Simulation summary

Compound, System, Method, Remark, Result
pristine (001) facet of C54-type TiSi2, "surface Si atom (bonded to Si and 4 Ti, and to W of the adsorbate; 0.1 Å below the adsorbate-free surface's top heavy atom; one of 2 alike) beside intact adsorbed WCl5, coverage 0.64 per nm²", r²SCAN+rVV10, "the thin slab distorts; the surface is metastable, as it has a lower form; at best metastable, as a reacted form is lower", bond length Si-Si 2.45 Å; shortest bond length Si-Ti 2.54 Å; longest bond length Si-Ti 2.81 Å; bond length Si-W (to the adsorbate) 2.49 Å
"Si(111), with one CH3 on each top Si atom", "surface Si atom (bonded to Si, and to 3 O of the adsorbate; 2.8 Å below the adsorbate-free surface's top heavy atom) beside reacted RuO4 (split into HORu (with H from the slab, on C) and 3 × O (on Si)), coverage 0.87 per nm²", r²SCAN+rVV10, other products may be lower, bond length Si-Si 2.34 Å; shortest bond length Si-O (to the adsorbate) 1.60 Å; longest bond length Si-O (to the adsorbate) 1.68 Å